DFT results

Li8SnSiO8 (Amm2); HSE06; formation energy per atom -2.20 eV/atom
Pt6IrFe (I4/mmm, no. 139), biaxially strained by -1% in the (001) plane; PET-OMat-S (machine-learned potential); cell volume per atom 14.9 A^3/atom
Sn4Pb4Se2Te3S3 (Pm, no. 6); HSE06; calculated bandgap energy 0.28 eV
rhodium aluminide (RhAl) (P2_13, no. 198), with the lattice vectors of PtAl; BEEF-vdW; calculated bandgap energy 0.00 eV
W3Se3S2Te (Cm, no. 8), +4.5% [100]/[010] shear strain; HSE06+D3; calculated minimum direct band gap 1.834 eV; median energy of optical transitions 5.099 eV; elastic strain energy 11.09 meV/atom; shear stress τ 3.890 GPa
CH4P2O (P-42_1m, no. 113), 3 GPa; r²SCAN+rVV10; cell volume per atom 11.9 A^3/atom
PbMgKCs (Ama2, no. 40); r²SCAN; K0 12 GPa
MnNaKH6 (F-43m, no. 216); PBEsol; net magnetic moment μ 0.33 μB/atom
MoMn3O6 (R-3, no. 148); optB88-vdW+U; hole conductivity effective mass (directional harmonic mean) 1.962 mₑ; largest local spin magnetic moment μ_spin 4.578 Bohr magnetons; median energy of optical transitions 4.121 eV
Al2SeS (P2_1/m, no. 11); HSE06+D3(BJ); calculated minimum direct band gap 2.720 eV; hole conductivity effective mass (directional harmonic mean) 0.593 mₑ
Ir12PtNi (P-1, no. 2), with the lattice vectors of NiPtCu12; N12; near-Fermi-level density of states (DOS, window half-width ≈ 0.4 eV) 0.820 states/eV per atom
PtZnF6 (P-31c, no. 163); PBEsol; G_VRH 26.07 GPa; Young's modulus E in the Hill approximation 65.91 GPa; elastic constant C11 65.51 GPa; elastic constant C12 26.06 GPa; elastic constant C13 39.00 GPa
Al4Ag3 (R-3m, no. 166); PBEsol (remark: doubtful: the k-mesh, or the interpolation on it, may be too coarse); near-Fermi-level density of states (DOS, window half-width ≈ 0.2 eV) 0.337 states/eV per atom
selenium(IV) oxide (SeO2) (Pmc2_1, no. 26), biaxially strained by +0.75% in the (100) plane; PBE0; calculated bandgap energy 5.93 eV
NiV4InSe8 (F-43m, no. 216); PBEsol; minimum optical phonon frequency ω_min at the Γ point (imaginary modes negative) 88.18 cm-1
AlYBaO4 (I4mm, no. 107), with the lattice vectors of BaLaAlO4; PBEsol; average distance from each atom to its closest neighbor 2.042 Å; average Y-site bond length (9 nearest neighbors) 2.554 Å
Cu3FeSc4 (Pmmm, no. 47); PBEsol; cell volume per atom 16.0 A^3/atom
GaV2C (R-3m, no. 166); HSE06; near-Fermi-level density of states (DOS, window half-width ≈ 0.2 eV) 0.426 states/eV per atom; mean Fermi speed 4.383 10⁵ m/s
Ti3Al4O12 (R-3, no. 148); DD-RSH-CAM; calculated minimum direct band gap 5.718 eV
Ge6Se5Te (C2/m, no. 12), uniaxial [100] strain of -3%; PBEsol; cell volume per atom 21.9 A^3/atom
La2Cu2AlGa5 (Amm2); r²SCAN; near-Fermi-level density of states (DOS, window half-width ≈ 0.2 eV) 0.337 states/eV per atom
InGa3Al2As2Sb4 (P1), +2% uniaxial strain along [010]; EV93; calculated bandgap energy 0.56 eV
NiCo (P-3m1, no. 164); PBEsol+DMFT; largest long-lived d-shell local moment in the paramagnetic state 0.796 Bohr magnetons; maximum instantaneous local moment of a d shell 1.624 Bohr magnetons; quasiparticle mass enhancement factor m*/mb 2.189
ScY4Sb5 (I4/m, no. 87); HSE06; calculated bandgap energy 0.00 eV